threefold-coordinated Si atom with one dangling bond and three Si neighbours, near the interface between SiO₂ and Si(001) (model no. 3), 0.9 Å into the Si from interface 2 | hybrid DFT (HSE06) (remark: one site in one model) | net spin magnetic moment in charge state -1: 0.00 μB | nearest-neighbour distance of the Si atom (Si–Si), q = -1: 2.379 Å | intrinsic atomic orbital charge, Si atom, q = -1: -0.29 e
gaseous NbCl5(NH3) | PBE0-D3(BJ) | shortest Nb-Cl distance, centre to ligand: 2.262 Å | largest Nb-Cl separation between central Nb and a ligand Cl: 2.328 Å | Nb-L bond length (L bound through N): 2.339 Å | partial charge on the central Nb from IAO population analysis: 1.31 e | Bader charge of the central Nb atom: 2.50 e
cyclo[C(CCH)CHCHCHCHCH] adsorbed on Mo(110) precovered with 10.7 O per nm², 1.12 nm² cell | RPBE//rev-vdW-DF2 (remark: the same calculation in rev-vdW-DF2 missed its lab check on clean surfaces; the layer rearranges into a higher form than its reference, and a lower one may exist; the layer has a lower arrangement that the search missed) | adsorption energy ΔE_ads (exothermic negative): -1.83 eV | ΔΔE_ads vs. clean surface (positive = weaker binding): 1.68 eV
InGaZnO₄ (amorphous, low density, 5.53 g/cm³), Zn atom (bonded to 4 O at 1.89 to 2.06 Å), defect-free, quenched sample 1 | HSE06 on r²SCAN geometries (remark: such values missed their lab check; a learned potential made the glass) | ⁶⁷Zn quadrupolar coupling constant C_Q: -24.1 MHz
C dangling bond (backed by three Si, a C adatom over a second-layer C) with added H near the interface of SiO2 on the polar faces of 4H-SiC, 0.4 Å into the amorphous SiO2 from interface 1, the Si face, (0001), of 4H-SiC against SiO2 | DFT (r2SCAN) (remark: one site in one model; a lower structure may be missing; the same calculation in HSE06 missed its lab check) | binding energy (positive if bound) relative to interstitial H 7.0 Å into the 4H-SiC (Fermi level at the VBM of 4H-SiC): 1.23 eV | binding energy (positive if bound) relative to interstitial H 7.0 Å into the 4H-SiC (Fermi level at mid-gap of 4H-SiC): 3.83 eV | binding energy (positive if bound) relative to interstitial H 7.0 Å into the 4H-SiC (Fermi level at the CBM of 4H-SiC): 3.42 eV
CoSi₂ (Fm-3m, cubic), Cuᵢ migration | optB86b-vdW on r²SCAN geometries (remark: not checked against measurements; a lower, disordered structure isn't counted) | activation energy for migration in three dimensions: 2.75 eV | highest saddle-point energy along the Cu diffusion path relative to bulk Cu: 3.52 eV | energy of the true interstitial relative to the lowest-energy configuration, in which it occupies a host site: 0.20 eV | migration barrier for purely interstitial diffusion, without occupying a host lattice site: 3.93 eV
hydrogen interstitial near the heterointerface of an amorphous ZrO₂ film on amorphous Al₂O₃, 0.6 Å into the amorphous Al2O3 from interface 1, bonded to 1 O at charge +1, bonded to 2 Zr at charge -1 | HISS (remark: one site in one model; a metastable level in HSE06; the same calculation in HSE06 missed its lab check) | thermodynamic transition level ε(0/-1) relative to the valence band maximum of amorphous ZrO₂: 2.65 eV
adsorbate-free Ru(0001), band of the antisymmetric Ru-O stretch of O bonded to three Ru (4 modes per cell) at the reacting site after the step O2 → O* + O* (O2 dissociates at its O-O bond), 1.0 nm² cell | DFT-PBEsol (remark: not checked against measurements; the product may have lower forms) | IR intensity per cell with the field normal to the surface: 0.2 km/mol
amorphous Ga-Zn mixed oxide with a molar Ga-to-Zn ratio of 5:1, O atom (of those within 4 Å) whose 1s level changes most at an O vacancy holding one H (charge -1; with two electrons trapped on metals) | DFT (r2SCAN) (remark: such values missed their lab check; a learned potential made the glass; most sites are probably less stable than at charge +1) | mean absolute ¹⁷O NQCC (C_Q) of 6 oxygen sites: 4.51 MHz | smallest absolute ¹⁷O NQCC (C_Q) of 6 oxygen sites: 2.12 MHz | maximum magnitude of the ¹⁷O quadrupolar coupling constant C_Q over 6 sites: 5.82 MHz | ¹⁷O NQCC (C_Q) magnitude scatter (1σ, N = 6 sites): 1.33 MHz
HfO₂ glass, one Ne atom, at one cell's lowest site, centred 2.07 Å from the nearest atom of the undisturbed glass, closest contact Ne to O 2.30 Å | r²SCAN on r²SCAN+rVV10 geometries (remark: not checked against measurements; a learned potential made the glass) | incorporation energy E_inc (free-gas reference, negative means bound): 0.83 eV
gaseous ZrCl3(OSiMe3), name: trichloro(trimethylsiloxo)zirconium | binary-encounter-Bethe (BEB) theory on Hartree-Fock orbitals with an ωB97M-V threshold (remark: not checked against measurements; Hartree-Fock's electronic state may differ from DFT's) | Maxwellian electron-impact ionization rate coefficient at T_e = 2 eV: 3.3e-16 m³/s | Maxwellian electron-impact ionization rate coefficient at T_e = 3 eV: 3.5e-15 m³/s | Maxwellian electron-impact ionization rate coefficient at T_e = 5 eV: 2.7e-14 m³/s | Maxwellian electron-impact ionization rate coefficient at T_e = 10 eV: 1.6e-13 m³/s
C2/m β-Ga₂O₃ with 8.33% Al-for-Ga substitution (3.2×10²¹ dopants per cm³), periodic array of neutral dopants, site beside 6 O, at the undoped r2SCAN lattice, site symmetry m, no spin-orbit coupling | LAK on r²SCAN geometries (remark: the same calculation in HSE06 missed its lab check; another form is close in energy, and other methods may prefer it) | theoretical bandgap shift upon doping, measured between the host-like band edges: 0.044 eV
isolated Co⁰–Ta⁰ atom pair, lowest electronic state found, relative to the separate atoms | scalar-relativistic Hartree-Fock (remark: not checked against measurements; lacks spin-orbit coupling, which matters here) | interaction energy ΔE_int at 1.6 Å: 10.61 eV | interaction energy ΔE_int at 1.8 Å: 5.546 eV | interaction energy ΔE_int at 2 Å: 2.740 eV
AlN, O_N–V_Al complex, charge -1, spin 1/2, about C1 symmetry, nucleus: O with 3 Al at 1.81 to 1.82 Å, part of the defect, 3.56 Å from the atom with the most spin | PBEsol on HSE06 geometries | ¹⁷O Fermi contact term: 0.85 MHz | oxygen-17 anisotropic hyperfine constant b, defined by A∥ = a + 2b: -0.13 MHz | C_Q(¹⁷O): 3.33 MHz | Voronoi atomic spin population ρ: 0.001 electrons
aqueous cleavage of the Si-N bond of Si(NH2)2F-NHSiH3 (a cluster model of silicon nitride) by acetic acid, 3 further explicit waters, etchant at 1 mol/L, an alternative to the lowest path found, associative path | r²SCAN-D4/SMD//B3LYP-D4 (remark: this method missed its lab check; ωB97M-V's Si-N barriers are far below those from measured etch rates) | Gibbs free energy barrier at 25 °C (largest rise from the reactants or any preceding minimum): 51.2 kJ/mol
hexagonal GaN (P63mc) with Be substituting for 6.25% of the Ga atoms (2.7×10²¹ cm⁻³), periodic array of neutral dopants, at the undoped r2SCAN lattice | DFT (r2SCAN) (remark: not checked against measurements) | spin-orbit correction to the Fermi level's depth below the valence band maximum of the undoped host with rigid bands at the same hole density: 0.002 eV